Calculated properties

| Crystal | Space group | Case | Functional | Remark | E_form [eV] |
|---|---|---|---|---|---|
| Hf₂PdNi₃Al₂ | P3m1 | neutral antisite hafnium on the palladium sublattice (Hf_Pd), 32-atom cell, from the pure elements | PBEsol | - | 3.03 |
| PtPd₉Ag₂ | P4/mmm | neutral vacancy on the silver sublattice (V_Ag), 24-atom cell, from the pure elements | PBEsol | - | 1.65 |
| Ba₄PtPdBr₂ | P2/m | neutral antisite palladium on the bromine sublattice (Pd_Br) (site 2 of 2), 32-atom cell, from the pure elements | vdW-DF-cx | doubtful: it includes the strain energy of another functional's geometry | 3.64 |
| MgCd₂Zn₃S₆ | Cm | neutral vacancy on the zinc sublattice (V_Zn) (site 1 of 3), 36-atom cell, from the pure elements | HSE06 | doubtful: it includes the strain energy of another functional's geometry | 5.41 |